compound	case	theory	remark	C_Q (e²qQ/h) of ⁷¹Ga [MHz]	electric field gradient asymmetry parameter
a-InGaZnO4 (cooling rate 3 K/ps)	Ga atom (bonded to 5 O; 2.83 Å from the defect) at interstitial H (charge -1; as a hydroxyl; nearest metals In at 2.3 Å, Ga at 2.5 Å, In at 2.5 Å, Ga at 2.8 Å and Zn at 3.0 Å)	r2SCAN	such values missed their lab check; a learned potential made the glass; metals trap two of the electrons, and in HSE06 such forms are almost never as stable as charge +1	26.4	0.79